Calculated properties

At the EAM (force field) level, a (001)-oriented surface of orthorhombic MoPt$_2$ (space group Immm, #71) (12.4 Å slab) shows a surface energy per unit area of 2.28 J m⁻².

At the BEEF-vdW level, a (100)-oriented slab of Y$_2$Ni$_2$Sn (ca. 7 Å thick, in the ordered crystal's own setting, outermost Ni sites occupied by Pt) shows a D(E) averaged from about 0.2 eV below to about 0.2 eV above E$_F$ of 0.636 states/eV per atom.